Zn3O(SO4)2 (space group P21/m), holes | HSE06+SOC | Seebeck coefficient at 600 K (doping 1e+18 per cm³): 702 μV/K | Seebeck coefficient at 600 K (doping 1e+19 per cm³): 504 μV/K | Seebeck coefficient at 600 K (doping 1e+20 per cm³): 307 μV/K | Seebeck coefficient at 600 K (doping 1e+21 per cm³): 120 μV/K
double perovskite Ba2ZnMoO6, holes in the valence band | r2SCAN+SOC | Seebeck coefficient at 600 K (doping 1e+18 per cm³): 816 μV/K | Seebeck coefficient at 600 K (doping 1e+19 per cm³): 618 μV/K | Seebeck coefficient at 600 K (doping 1e+20 per cm³): 420 μV/K | Seebeck coefficient at 600 K (doping 1e+21 per cm³): 224 μV/K